{"compound": "tetragonal Ga₂Ru₂Sc(100) surface", "space_group": "P4/mbm", "system": "thickness t = 14.1 Å", "method": "r²SCAN+SOC", "WF [eV]": 4.5}
{"compound": "tetragonal Rb₂TeBr₄I₂(101) surface", "space_group": "I4/m", "system": "thickness t = 19.1 Å", "method": "r²SCAN+rVV10", "surface energy per unit area [J/m²]": 0.1}